hydroxylated monoclinic HfO2(001), with 7.6 bridging OH per nm², Cl atom (bonded to Si; one of 2 alike) of intact adsorbed SiCl4, coverage 0.95 per nm²
functional: r²SCAN ΔSCF on r²SCAN+rVV10 geometries
remark: its lab check passed, but had no case like this
Cl 2p3/2 core ionization energy (relative to the vacuum level of the surface with no adsorbate, calibrated using one experimental peak): 204.93 eV